LaAlSi2 [P-3m1, No. 164] by r2SCAN => compression modulus 79 GPa
Ca2Pd3ZnSn4 [P-4m2, No. 115] by r2SCAN => density 6.99 g/cm3